Simulation summary

Task: estimate the HSE06 result for Co on Al's site in α-Al2O3 (R-3c) (charge -1, spin 3/2, about C3 symmetry, nucleus: Al with 6 O at 1.81 to 1.99 Å, 3.18 Å from the atom with the most spin, mean of 3 alike) (remark: the isotropic part lacks core polarization).
Answer: ²⁷Al isotropic hyperfine coupling constant -0.18 MHz and ²⁷Al anisotropic hyperfine constant b (A∥ = a + 2b) 0.59 MHz

Q: What does r2SCAN on HSE06 geometries give for a Si_Al-Va_Al pair in aluminum nitride (charge -1, spin 1/2, about C1 symmetry, nucleus: Al with 4 N at 1.89 to 1.90 Å, 4.62 Å from the atom with the most spin) (remark: the isotropic part lacks core polarization)?
A: The ²⁷Al isotropic hyperfine coupling constant is 6.12 MHz and the ²⁷Al anisotropic hyperfine constant b (A∥ = a + 2b) is 1.14 MHz.